DFT results

r²SCAN run on O vacancy with added 2 F near the interface of nitrided SiO2 on the polar faces of 4H-SiC, 0.6 Å into nitrided a-SiO2 from interface 2 (C-face 4H-SiC(000-1)/SiO2) (remark: one site in one model; shallow levels aren't counted; its rebonding leaves an atom further out short of a bond; its depth differs with its charge) finished: most stable charge state when E_F lies at the CBM of 4H-SiC = -2 e